{"formula": "Zr₃Pt₄As₄", "sg": "I-42m", "xc": "DFT (r2SCAN)", "electron effective mass m* [m_0]": 0.16}
{"formula": "VAg₂", "sg": "Cmcm", "xc": "hybrid DFT (HSE06)", "remark": "not the ground state; doubtful: the cell isn't fully relaxed", "calculated bandgap [eV]": 0.00}
{"formula": "PbGe", "sg": "P3m1", "xc": "hybrid DFT (HSE06)", "electronic density of states near the Fermi level (within about 0.2 eV) [states/eV per atom]": 0.086}
{"formula": "Al₂PBi", "sg": "I-42d", "xc": "hybrid DFT (HSE06)", "V/N [Å³ per atom]": 25.5}
{"formula": "Cd₃HgZn₃Se₇", "sg": "R3m", "xc": "hybrid DFT (HSE06)", "calculated direct gap Eg,dir [eV]": 1.062}
{"formula": "NbPtAl₂", "sg": "P4/mmm", "case": "-1.5% uniaxial strain along [001]", "xc": "DFT (r2SCAN)", "electronic density of states near the Fermi level (within about 0.2 eV) [states/eV per atom]": 0.461, "mean carrier speed at the Fermi energy [10⁵ m/s]": 4.575, "E_strain [meV per atom]": 0.027, "uniaxial stress (+ tensile, − compressive) [GPa]": -0.070}
{"formula": "NiPtCuAl", "sg": "Pmmm", "case": "on the lattice of AgPtCuAl", "xc": "OFR2", "net magnetization [μB per atom]": 0.00}
{"formula": "Ti₆InSn₂", "sg": "P-62m", "xc": "DFT-PBEsol", "E_form [eV/atom]": -0.22}
{"formula": "ZrTiTe₄", "sg": "P2/m", "case": "+1.2% biaxial strain in the (100) plane", "xc": "DFT (LDA)", "lowest optical phonon frequency at Γ (imaginary shown as negative) [cm⁻¹]": 81.73}
{"formula": "MgCdO2", "sg": "Pmmn", "xc": "DFT (r2SCAN)", "a-axis lattice constant [Å]": 3.119, "b lattice parameter [Å]": 4.513, "lattice constant c [Å]": 6.426, "ρ_calc [g/cc]": 6.195, "nearest-neighbor distance averaged over all atoms [Å]": 2.143}
{"formula": "In₂Al₂N₃Sb", "sg": "C2", "xc": "DFT-PBEsol", "Voigt–Reuss–Hill shear modulus [GPa]": 47.14, "Hill-averaged Young's modulus [GPa]": 123.9, "ν_VRH": 0.315, "longitudinal acoustic velocity (polycrystalline average) [km/s]": 5.490, "aggregate shear-wave velocity VS [km/s]": 2.855, "θD from elastic constants [K]": 377.0}
{"formula": "LaSc₂NO₂", "sg": "P-3m1", "xc": "MACE-MPA-0 (machine-learned potential)", "c44 [GPa]": 99.51, "ν_VRH": 0.245, "longitudinal acoustic velocity (polycrystalline average) [km/s]": 7.285, "aggregate shear-wave velocity VS [km/s]": 4.232, "θD from elastic constants [K]": 592.8}
{"formula": "Na₂BaSrSb₂", "sg": "P-4m2", "xc": "PET-OMAD-S (machine-learned potential)", "Voigt–Reuss–Hill shear modulus [GPa]": 8.11, "Hill-averaged Young's modulus [GPa]": 21.85, "c11 [GPa]": 33.32, "c12 [GPa]": 20.54, "c13 [GPa]": 17.10, "c33 [GPa]": 39.40}
{"formula": "BaSrNBr", "sg": "R3m", "xc": "DFT (r2SCAN)", "remark": "doubtful", "reciprocal of the direction-averaged inverse hole effective mass [m_0]": 7.653}
{"formula": "Hf2FePd9", "sg": "P-3m1", "xc": "MACE-MPA-0 (machine-learned potential)", "remark": "not the ground state", "aggregate shear-wave velocity VS [km/s]": 2.629, "θD from elastic constants [K]": 348.3}
{"formula": "Sr₂HfAlO₆", "sg": "Fm-3m", "xc": "PET-OMAD-S (machine-learned potential)", "remark": "without LO-TO splitting", "highest phonon wavenumber at q = 0 (without LO–TO splitting) [cm⁻¹]": 794}